Within r2SCAN+rVV10 with HSE06 band edges, ThO₂(110) on a LaTaO₄(100) substrate is found to have a barrier height for holes going from the film to the substrate of 0.358 eV and a barrier height for electrons going from the substrate to the film of 1.39 eV.
NaInS₂(101̄4) on a HgCdTe₂(100) [zincblende (110)] substrate was studied in r2SCAN+rVV10 with HSE06 band edges, where its barrier height for holes going from the film to the substrate equals -1.20 eV and its barrier height for electrons going from the substrate to the film equals 1.17 eV.
Li₂O(111) on a 4H SiC(0001)B substrate, fit 3 was studied in r2SCAN+rVV10 with HSE06 band edges, where its barrier height for holes going from the film to the substrate equals -1.64 eV and its barrier height for electrons going from the substrate to the film equals 1.88 eV.
Within r2SCAN+rVV10 with HSE06 band edges, KF(100) on a CsO(011) substrate is found to have a barrier height for holes going from the film to the substrate of -4.83 eV and a barrier height for electrons going from the substrate to the film of 0.341 eV.